crystal, space group, theory, R(450 nm) [%], R(550 nm) [%], R(633 nm) [%], R(650 nm) [%]
orthorhombic LaNi₂Ga₂, "Fddd, no. 70", r2SCAN meta-GGA, 46, 48, 52, 53
tetragonal CuAgGa₄, "P4/mmm, no. 123", r2SCAN meta-GGA, 79, 76, 72, 71
orthorhombic HfPd₆Cu₅, "Cmmm, no. 65", r2SCAN meta-GGA, 60, 57, 58, 59
La3PdZn, C2/m, r2SCAN meta-GGA, 58, 64, 63, 64